{"compound": "monoclinic ordered Ge0.75Si0.25O2", "space_group": "C2", "system": "neutral oxygen vacancy (V_O) (site 3 of 4), supercell of 24 atoms", "method": "DFT (PBEsol)", "theoretical largest Eg near the Fermi energy [eV]": 3.892, "theoretical HOMO-LUMO gap [eV]": 3.892}